monoclinic Mg2YGa4 (001) surface (C2/c, no. 15), 5.7 Å thick by HSE06 hybrid DFT → calculated band gap 0.00 eV
Mg3MoN4 (Pmn21), Ga substituting for Mg (site 1 of 2), 1 in 12 by mBJ (remark: doubtful: the run may have ended in a false, metastable or unconverged electronic or spin state) → total magnetization of the cell 0.048 Bohr magnetons, maximum site-projected spin moment 0.056 Bohr magnetons
orthorhombic V3WRu2 (010) surface (Cmmm, no. 65), 12.7 Å thick by HSEsol → calculated band gap 0.00 eV
BaPtGa (P4/nmm) by r²SCAN+SOC (remark: doubtful: it includes the strain energy of another functional's geometry) → E_f -0.78 eV atom⁻¹
Cd3Al2GaBi3Te3 (Cm) by r²SCAN+SOC (remark: doubtful: it includes the strain energy of another functional's geometry) → ΔH_mix relative to CdAlBiTe (R3m) and CdGaBiTe (R3m) 1.378 meV atom⁻¹
tetragonal MgPtIn (100) surface (I4mm, no. 107), 13.9 Å thick by r2SCAN meta-GGA → work function φ 3.94 eV
Li4SrBi2 (R-3m) by GGA-PBEsol → hole effective mass (harmonic mean over directions) 0.171 m_e, G_VRH 23.65 GPa, Young's modulus (Voigt–Reuss–Hill average) 55.63 GPa, elastic tensor component C11 70.87 GPa, elastic tensor component C12 11.69 GPa
tetragonal NbNi8 (100) surface (I4/mmm, no. 139), 15.0 Å thick by GGA-PBEsol → calculated band gap 0.00 eV
tetragonal NbW3 (P4_2/mmc, no. 131), Sn(Nb) defect, 1 of 8 replaced by HSE06 hybrid DFT → average DOS within approximately ±0.4 eV of the Fermi level 0.455 states/eV per atom
rhombohedral Pd2Se3 (0001) surface (R-3c, no. 167), 10.9 Å thick by r2SCAN meta-GGA → average distance from each atom to its closest neighbor 2.542 Å, film thickness measured between the outermost atomic centers 8.480 Å, min. internuclear distance 2.516 Å
orthorhombic YLuO3 (Pnma, no. 62) by HSEsol → calculated band gap 6.06 eV
HfZrSeTe3 (Cm) by r²SCAN+D3(BJ)-ATM → average DOS within approximately ±0.4 eV of the Fermi level 0.184 states/eV per atom
hexagonal ZrFeSb (P6_3mc, no. 186) by GGA-PBEsol → calculated band gap 0.00 eV
monoclinic Au5Ag5Al2 (C2/m, no. 12), Ni(Al) defect, 1 of 6 replaced by GGA-PBEsol → average DOS within approximately ±0.4 eV of the Fermi level 0.310 states/eV per atom
triclinic Pd5Se2 (P-1, no. 2), I(Se) defect, 1 of 8 replaced by GGA-PBEsol → substitutional energy 0.95 eV
V5W4Ru (P4/mmm), (110) surface, 8.6 Å film by GGA-PBEsol → γ_surf 3.20 J/m²
tetragonal CoPd2Al3 (P4/mmm, no. 123), Au(Co) defect, 1 of 4 replaced by r²SCAN+rVV10 → substitutional energy 0.52 eV
orthorhombic Lu3Ru2Ge3 (Cmcm, no. 63) by HSE06 hybrid DFT → calculated band gap 0.00 eV
Mg3ZnW4O16 (C2) by GAM → calculated band gap 3.30 eV
tetragonal Cs2TeCl4I2 (I4/mmm, no. 139), neutral I(Te) defect, 36-atom host supercell by r2SCAN meta-GGA → total magnetization of the cell 1 Bohr magnetons, maximum site-projected spin moment 0.305 Bohr magnetons
tetragonal Zr2TiAu (P4/mmm, no. 123) by vdW-DF (remark: doubtful: it includes the strain energy of another functional's geometry) → E_f -0.28 eV atom⁻¹
monoclinic Sn2Zr3Se8 (C2/m, no. 12), Ga(Sn) defect, 1 of 4 replaced by r2SCAN meta-GGA (remark: doubtful: a missing or small moment may come from starting with too little spin, or none) → calculated maximum gap around the Fermi energy 0.256 eV, calculated gap between the highest occupied and lowest unoccupied levels 0.000 eV
Pd3AuZn4 (P4/mmm), (110) surface, 10.2 Å film by GGA-PBEsol → work function φ 4.70 eV
tetragonal cadmium silicon diarsenide (P-4m2, no. 115), B(Si) defect, 1 of 8 replaced by r2SCAN meta-GGA → average DOS within approximately ±0.4 eV of the Fermi level 0.237 states/eV per atom